First-principles data

| crystal | space group | case | functional | ΔEf [eV atom⁻¹] |
|---|---|---|---|---|
| Bi2NiO5 | P21/c | - | r2SCAN+U+rVV10 | -1.17 |
| Cu2Ge2Te3 | P31 | - | r2SCAN+rVV10 | -0.07 |
| Cs4(CN)Cl3 | Aem2 | - | r2SCAN meta-GGA | -1.62 |
| SmAgUO5 | P212121 | - | r2SCAN meta-GGA | -2.85 |
| Al2HfSe5 | C2/m | no spin | r2SCAN+rVV10 | -1.17 |
| YMnC | Pnma | - | DFT (PBEsol) | -0.19 |
| LaAl3O6 | Cmc21 | - | r2SCAN+rVV10 | -3.39 |
| aluminum triazide | Pm-3m | - | r2SCAN meta-GGA | 0.26 |
| SrW4Ge | I4/mmm | - | r2SCAN meta-GGA | 0.05 |
| Ba2PbWO6 | Fm-3m | - | r2SCAN meta-GGA | -2.51 |
| SrIr5Ge3 | Pnma | - | r2SCAN meta-GGA | -0.42 |
| Co3GaGe2 | P6/mmm | - | r2SCAN meta-GGA | -0.12 |
| PtVSbS6 | P-1 | - | r2SCAN+rVV10 | -0.57 |
| Mg2TcO4 | Imm2 | - | r2SCAN meta-GGA | -2.42 |
| YCu3O6 | C2/m | - | r2SCAN meta-GGA | -1.35 |
| CdBe2O3 | C2/c | - | r2SCAN meta-GGA | -2.36 |
| antimony arsenide | Pnma | - | r2SCAN+rVV10 | 0.01 |
| TaBF8 | P-1 | - | r2SCAN+rVV10 | -3.29 |
| Li4Fe3CoAs4 | P-42m | - | r2SCAN meta-GGA | -0.40 |
| In2WN4 | Fd-3m | - | r2SCAN meta-GGA | -0.17 |
| BiCu2InTe4 | Pm | - | r2SCAN+rVV10 | -0.22 |
| V3W5Cu2 | P4/nmm | - | r2SCAN meta-GGA | -0.05 |
| SrNiAlSi2 | P4/nmm | - | r2SCAN meta-GGA | -0.48 |
| GeW2O7 | P-1 | - | r2SCAN+U+rVV10 | -2.01 |